Simulation summary

4H-SiC in P63mc, Zr on C's site, 4H polytype, quasi-cubic (k) C site, charge +2, Zr relaxed off the site, no free-carrier scattering, 1e20 defects/cm³, averaged over directions by HSE06 (partly with r2SCAN force constants) + T-matrix and Boltzmann transport (remark: the same calculation in r2SCAN missed its lab check on dopants that give free carriers; the defect's scattering is probably a little low; from a small supercell, whose images affect the defect strongly) -> reduction in lattice thermal conductivity at 300 K 75 %, additional thermal resistivity at 300 K 6.4 m K/kW
diamond-cubic Ge in Fd-3m, interstitial Ni, neutral, 1e20 defects/cm³ by PBEsol (partly with r2SCAN force constants) + T-matrix and Boltzmann transport (remark: the same calculation in r2SCAN missed its lab check; the host's gap nearly or wholly closes in this functional; rough, as an atom is too loosely held to be harmonic; sensitive to a small gap between the defect's levels) -> reduction in lattice thermal conductivity at 300 K 30 %, additional thermal resistivity at 300 K 8.5 m K/kW
C in #227, substitutional W impurity (W_C), neutral defect with 2 unpaired electrons, concentration 1 × 10²⁰ cm⁻³ by r2SCAN + T-matrix and Boltzmann transport (remark: this method missed its lab check; leaves out scattering by the defect's spin or reorientation) -> reduction in lattice thermal conductivity at 300 K 83 %, additional thermal resistivity at 300 K 2.1 m K/kW
wurtzite AlN, Ru on the Al site (Ru_Al), q = +1, defect density 1×10²⁰ cm⁻³, without phonon-carrier scattering, orientational average by r2SCAN + T-matrix and Boltzmann transport (remark: this method missed its lab check on dopants that give free carriers; the defect's scattering is probably a little low) -> reduction in lattice thermal conductivity at 300 K 62 %, additional thermal resistivity at 300 K 4.8 m K/kW